Ca4GeTe5 (space group I4) | TASK (remark: doubtful) | mean electron mass: 0.31 electron masses
K2NaNbSe4 (space group I-42m) | TASK | mean electron mass: 1.07 electron masses
BrH3O (space group R3m) | r2SCAN+D3(BJ) | mean electron mass: 0.37 electron masses
FeIO6Sr (space group P312) | r2SCAN+rVV10 (remark: not the ground state) | mean electron mass: 1.16 electron masses